DFT results

compound	system	method	remark	log10 of the thermal desorption rate constant k$_{des}$ in s⁻¹ at 200 °C	log10 of the thermal desorption rate constant k$_{des}$ in s⁻¹ at 300 °C	log10 of the thermal desorption rate constant k$_{des}$ in s⁻¹ at 400 °C
AlH2(hfac) adsorbed on Al/Cu-terminated θ-CuAl2(101)	hfac: hexafluoroacetylacetonate	detailed balance with unit sticking on optB88-vdW//rev-vdW-DF2	the same calculation in rev-vdW-DF2 missed its lab check on binding energies	-3.5	0.4	3.2
CH$_{3}$Cl adsorbed on the (100) facet of NiAl with Al as the terminating layer	-	detailed balance with unit sticking on r²SCAN+rVV10//rev-vdW-DF2	the same calculation in rev-vdW-DF2 missed its lab check on binding energies	9.7	10.5	11.1